Simulation summary

[PBEsol] CdHgZn2S4 [P-42m] (remark: doubtful): static relative permittivity = 12